An O atom (bonded to 2 Ga and 1 Zn; 3.81 Å from the defect) at an O vacancy holding two H (charge 0; as two H on metals; the missing O was bonded to 3 In; nearest metals In at 2.1 Å, In at 2.1 Å, In at 2.1 Å, Ga at 3.2 Å and Zn at 3.7 Å) in In-Ga-Zn oxide (amorphous, 1:2:1 metal atomic ratio) was studied in r2SCAN (remark: not checked against measurements; a learned potential made the glass; with the core hole its sign may differ), where its initial-state O 1s core-level shift (CLS) from the mean O binding energy in the defect-free film equals 0.26 eV and its initial-state chemical shift of the O 1s XPS binding energy from the same atom's defect-free value equals -0.08 eV.
The Si–vacancy complex (Si<sub>Ga</sub>–V<sub>O</sub>) in monoclinic ZnGaInO<sub>4</sub> (P2/m, monoclinic) (cation-ordered phase, lowest-total-energy configuration at each defect charge) was studied in DD-r²SCAN (remark: not checked against measurements), where its relaxation volume for q = +1, E<sub>F</sub> at the VBM equals -7.6 Å3, its ΔV<sub>rel</sub> (q = +1, E<sub>F</sub> = E<sub>C</sub>) equals -3.9 Å3, its dE_f/dε_∥ ((001) biaxial strain, tension positive, charge state +1, E<sub>F</sub> = E<sub>VBM</sub>) equals 281 meV/% and its ∂E<sub>form</sub>/∂ε for [100] uniaxial loading with free lateral relaxation, tensile strain positive, charge +1, Fermi energy at the VBM equals 72 meV/%.
Within r²SCAN+rVV10//rev-vdW-DF2, fluorite-type CoSi<sub>2</sub> (Fm-3m, cubic) is found to have a ΔH<sub>f</sub>(298 K), harmonic approximation of -0.424 eV/atom.
Within transition-state theory on optB88-vdW//r²SCAN+rVV10 (no better than guessing on published processes), the initial uptake of tricarbonyl(trimethylenemethane)ruthenium after the inhibitor iodoethane (100 Pa; a layer with a one-molecule gap in each cell wherever it stays) on bare Ru(0001) as against amorphous SiO<sub>2</sub> with 4.1 × 10¹⁴ OH/cm² (10 Pa precursor partial pressure) (remark: r2SCAN+rVV10 missed its lab check on sticking probabilities; first steps on ideal surfaces, not a film's selectivity; one patch of a glass that a learned potential made; the reference surface relaxed to a lower form; the slab has a lower form; this approach missed its lab check on selectivity; uptake on Ru(0001) may be too high) is found to have a log10[uptake rate on Ru(0001) / uptake rate on SiO<sub>2</sub>] at 150 °C of 4.6.
a single gas-phase pair of neutral P and In atoms (ΔE = E<sub>pair</sub> − ΣE_atom, lowest electronic state identified) was studied in scalar-relativistic ωB97M-V (remark: not checked against measurements), where its interaction energy ΔE<sub>int</sub> at 2 Å equals -0.230 eV and its interaction energy ΔE<sub>int</sub> at 2.2 Å equals -1.402 eV.
Within r²SCAN+rVV10, Al/Co(0001) (single adatom) (unreacted with the surface) (remark: this method missed its lab check) is found to have an E<sub>b</sub> = E<sub>slab</sub> + E<sub>atom</sub> − E<sub>slab</sub>+atom of 3.92 eV.
Within transition-state theory on r²SCAN+rVV10, the etch step (*C)3SiH + H2O(g) → (*C)2SiH(OH) + *CH (H2O breaking the Si-C back bond) on 4H-SiC(0001), with one H on each top Si atom (0.98 nm² cell) (remark: this method missed its lab check on barriers; on the hexagonally stacked one of this polytype's two terraces) is found to have a log10 of the forward rate per vacant site (s⁻¹) from the gas at a reactant partial pressure of 1 Torr and 25 °C of -35.1, a log10 of the forward rate per vacant site (s⁻¹) from the gas at a reactant partial pressure of 1 Torr and 250 °C of -19.2, a log10 of the forward rate per vacant site (s⁻¹) from the gas at a reactant partial pressure of 1 Torr and 600 °C of -10.6 and a log10 k (k in s⁻¹, reaction from the adsorbed state, 25 °C) of -29.2.
Within HSE06-D3(BJ)//r²SCAN+rVV10, the reaction N-H* + MoCl5 → N-MoCl4* + HCl at a full inhibitor layer of HCOOH (bound by HCOOH + NH2* → CHO2* + NH3; 4.3 per nm²) on amorphous Si<sub>3</sub>N<sub>4</sub> with surface densities of 4.3 NH<sub>2</sub> and 4.3 NH per nm² (supercell area of 1.16 nm²) (remark: not checked against measurements; its edge-sharing tetrahedra may be unusually reactive; one patch of a glass that a learned potential made; the slab has a lower form) is found to have an E<sub>TS</sub> relative to the separated reactants of -0.02 eV, an activation barrier from the adsorbed state of 1.14 eV, a transition-state energy difference between the inhibited and uninhibited surfaces (inhibited − uninhibited, each at its best site) of 1.25 eV, a reaction energy before product desorption, relative to the separated reactants of -1.36 eV and a ΔE<sub>r</sub> for non-interacting reactants going to non-interacting products of -0.99 eV.
An O atom (bonded to 2 In and 1 Ga; 2.98 Å from the defect) at an O vacancy holding one H (charge -1; as H on metal; the missing O was bonded to 3 In; nearest metals In at 2.1 Å, In at 2.1 Å, In at 3.1 Å, In at 3.6 Å and Ga at 3.7 Å) in In-Ga-Zn oxide (amorphous, 10:1:1 metal atomic ratio) was studied in LAK on r²SCAN geometries (remark: such values missed their lab check; a learned potential made the glass; it may ionize in a larger cell; metals trap two of the electrons, and in HSE06 such forms are almost never as stable as charge +1; includes a lasting rearrangement of the glass), where its ¹⁷O quadrupole coupling constant (C_Q) equals 4.16 MHz.
Within optB88-vdW//r²SCAN+rVV10, the reaction MoF6 → MoF5* + F* (with further changes of bonds) on bare C54 TiSi<sub>2</sub>(001) surface (supercell area of 1.57 nm²) (remark: not checked against measurements; other bonds change too; the slab has a lower form) is found to have a reaction energy before product desorption, relative to the separated reactants of -4.94 eV.
Interstitial Mn in anatase TiO2 (I41/amd) was studied in r²SCAN with HSE06 band edges (remark: a lower state may be missing; the carriers may be the host's own; a charge may not be stable; a further charge may be stable), where its highest stable charge q equals 6 e.
Within r²SCAN + Kubo-Greenwood on PBEsol geometries, randomly located tantalum vacancy defects (V_Ta) in hexagonal TaSi<sub>2</sub> (P6<sub>2</sub>22, hexagonal) (Ta-site fraction 10%, overall site fraction 3.2/100, no phonons, direction-averaged) (remark: not checked against measurements) is found to have a ρ<sub>0</sub> of 141 μΩ·cm and a residual electrical resistivity normalized by defect concentration of 44 μΩ cm per % of sites.